Calculated properties

LiTaO2 (P63/mmc) by DD-r2SCANH → computed E_gap 2.9 eV
K4CdCl6 (potassium hexachlorocadmate) (R-3c), +3% biaxial strain in the (0001) plane by HSE06 → computed E_gap 5.4 eV